DFT results

SnTi<sub>2</sub>SSe<sub>5</sub> in P3m1; MS2 (remark: doubtful: it includes the strain energy of another functional's geometry); formation enthalpy: -0.9 eV atom⁻¹
TaMnIrAl in F-43m, +1.5% uniaxial strain along [111]; BLYP (remark: without LO-TO splitting); highest phonon wavenumber at q = 0 (without LO–TO splitting): 292 1/cm
ZnMgRbBO<sub>3</sub>Br<sub>2</sub> in R3; DFT-HSE06; calculated band gap E<sub>g</sub>: 5.5 eV
IrPt4 in I4/m; DFT-PBEsol; atomic volume: 15 Å3/atom
Sr-In-Bi compound SrIn<sub>4</sub>Bi<sub>2</sub> in C2/m; HSEsol+SOC; calculated band gap E<sub>g</sub>: 0.0 eV
Mo-Cr compound Mo<sub>3</sub>Cr in Immm, (001)-plane biaxial strain: -1%; DFT-PBEsol (remark: without LO-TO splitting); highest phonon wavenumber at q = 0 (without LO–TO splitting): 283 1/cm
B<sub>3</sub>PAsSb in Cm; optPBE-vdW; harmonic average of the effective mass of holes over crystal directions: 0.256 m₀
AgHS in Aem2; r2SCAN+D3(BJ) (remark: doubtful: it relaxed to a cell whose proportions differ from the given one's by over 8%); calculated band gap E<sub>g</sub>: 2.2 eV